Simulation summary

r2SCAN+D4 run on trigonal GST (Ge2Sb2Te5) (space group P3m1, No. 156) finished: electron density-of-states effective mass = 2.07 m0, minimum energy separation to the next conduction band for states near the CBM = 0.00 eV, effective electron mass mn* in the direction of lowest mass = 0.20 m0, maximum directional electron effective mass = 3.45 m0, splitting between the lowest and next conduction bands at the conduction band minimum = 0.15 eV, hole density-of-states effective mass = 1.24 m0